{"compound": "polar orthorhombic (Pca21) Hf0.5Zr0.5O2 with Lu on 6.25% of the cation sites and compensating vacancies on 1.56% of the O sites", "system": "clamped to the polar phase's (001) plane at +2% biaxial strain, in its own lowest orientation, one quasi-random Hf15Zr15Lu2O63 cell", "method": "r2SCAN+rVV10", "mean Bader charge on Lu atoms [e]": 2.21, "mean Bader charge on Hf atoms [e]": 2.73, "mean Bader charge on Zr atoms [e]": 2.69, "mean Bader charge on O atoms [e]": -1.36}